Computed values

With r2SCAN, we obtain for Sr15CuGe16O48 (I4mm) a shear modulus of 125 GPa and a Young's modulus E of 305 GPa. With r2SCAN, we obtain for the (210) surface of ZrMoGe (Pnma) a γ_surf of 1.94 J/m^2. With HSE06, we obtain for Pt2Sc2O7 (Fd-3m) a calculated smallest direct band-gap energy E_g,dir of 4.11 eV, a calculated SOC-corrected band gap of 3.53 eV, a density of 8.29 g/cm^3 and an energy relative to competing phases of -59 meV per atom. With r²SCAN+rVV10, we obtain for α-gallium(III) phosphate a shear modulus of 29 GPa and a Young's modulus E of 72 GPa.